## calcium titanium trioxide in Amm2
GW (G0W0@PBE) results
theoretical bandgap energy: 4.02 eV
measured: CaTiO3 (perovskite, Pnma): band gap 3.49 eV (commercial sample)

## FeLi2O3 in Cmc21, (100)-plane biaxial strain: +2%
GGA-PBEsol results
conduction-band effective mass: 3.90 m_0

## GaCrS2Cl2, two-dimensional crystal
r²SCAN results
magnetic moment: 0.50 μB per atom

## chromous fluoride in P21/c
DFT-LDA results
magnetic moment: 1.33 μB per atom

## Mo2Ru3Co in Cm
SevenNet-l3i5 (machine-learned potential) results
arithmetic mean of the Voigt and Reuss shear moduli: 56.20 GPa
aggregate Young's modulus Y (VRH): 157.9 GPa
polycrystalline Poisson's ratio ν (Hill average): 0.405
longitudinal sound velocity v_l (polycrystalline): 5.690 km s⁻¹
v_t (polycrystal): 2.277 km s⁻¹
Debye temperature derived from elastic moduli: 317.5 K

## GaSbSe2Te, two-dimensional crystal
HSE results
theoretical minimum direct band gap: 1.474 eV

## Ni3PtGeSi3 in Pm, 6 GPa
GGA-PBEsol results
theoretical bandgap energy: 0.00 eV

## WTiCSi in R3m
MACE-MPA-0 (machine-learned potential) results
incompressibility: 187 GPa